1. Mg2NiO3 (Immm): PBE0-1/3 calculated bandgap energy 7.24 eV
2. Cu3 Rh2 (I4/mmm), under 16 GPa: TASK calculated bandgap energy 0.00 eV